DFT results

[hybrid DFT (HSE06)] tetragonal AgUF6 [P42/mcm]: theoretical VBM–CBM gap = 3.6 eV
[DFT (r2SCAN)] orthorhombic CsCdInF6 [Imma]: theoretical VBM–CBM gap = 4.1 eV
[hybrid DFT (HSE06)] K2Tc3S6 [C2/c]: theoretical VBM–CBM gap = 1.8 eV
[hybrid DFT (HSE06)] tetragonal ZnAl2SiN4 [I-42m]: theoretical VBM–CBM gap = 4.5 eV